| compound | system | functional | remark | log10 of the uptake rate on Cu(111) over that on Al2O3 (150 °C) |
|---|---|---|---|---|
| bare Cu(111) versus amorphous Al2O3 with 7.2 OH per nm² | initial uptake of HfCl4 after the inhibitor acetic acid (100 Pa; a full layer wherever it stays), precursor at 10 Pa | transition-state theory on r2SCAN+rVV10 (no better than guessing on published processes) | this method missed its lab check on sticking probabilities; first steps on ideal surfaces, not a film's selectivity; one patch of a glass that a learned potential made; the slab has a lower form; this approach missed its lab check on selectivity; uptake on Al2O3 is rough; uptake on Cu(111) is rough | 0.0 |